| compound | symmetry | method | result |
|---|---|---|---|
| Sn2Si3C3 | Pm | MS-B86bl | density of states within about 0.2 eV of the Fermi energy 0.183 states/eV per atom |
| monoclinic CdPb3S4 | C2/m, no. 12 | DFT-LDA | bulk elastic modulus 69 GPa |